Simulation summary

With r²SCAN, we obtain for Zr2PtNiSi4 [Pm] (ε_biax = -2% in the (001) plane) a DOS within ~0.2 eV of EF of 0.242 states/eV per atom. With GGA-PBEsol, we obtain for γ-titanium aluminide [P4/mmm] a bulk elastic modulus of 120 GPa. In experiments on TiAl (γ, P4/mmm), the bulk modulus is 111 GPa. With GGA-PBEsol, we obtain for MnFe2Ir4Ni5 [Pmmm] (fixed MnFe2Co4Ni5 cell) a magnetic moment per atom of 0.67 μ_B/atom. With PET-OMat-S (machine-learned potential), we obtain for TiMoN2 [R-3m] an E_f of -0.98 eV/atom. Calculations on Sn3HfF10 [Pmmm] (at 9 GPa) with GGA-PBE (remark: doubtful) yield a directionally averaged hole effective mass (harmonic mean) of 2.042 m0. With PET-MAD-S 1.6 (machine-learned potential), we obtain for ordered CdSe0.5Te0.5 [C2/m] a volume per atom of 25.7 Å^3/atom. Calculations on GeSi2O6 [C222] (ε_biax = +1.2% in the (100) plane) with r²SCAN yield a strain-induced change in total energy of 2.347 meV per atom and a mean biaxial stress (tension positive) of 2.161 GPa. With EAM (force field), we obtain for W3Ag [P2/m] a volume per atom of 16.7 Å^3/atom.